Simulation summary

* trigonal YGaInN3 (P3m1, No. 156): PBEsol theoretical density 7.224 g/cc, mean nearest-neighbor separation 2.268 Å, unit cell dimension a 3.279 Å, c-axis length 7.786 Å, average nearest-neighbor distance at the 6-coordinate Ga site 2.216 Å
* orthorhombic AgCu5Pb2 (Amm2, No. 38): PBE theoretical density 10.24 g/cc, mean nearest-neighbor separation 2.653 Å, unit cell dimension a 4.338 Å, cell length b 6.127 Å, c-axis length 10.25 Å, average nearest-neighbor distance at the 12-coordinate Pb site 2.976 Å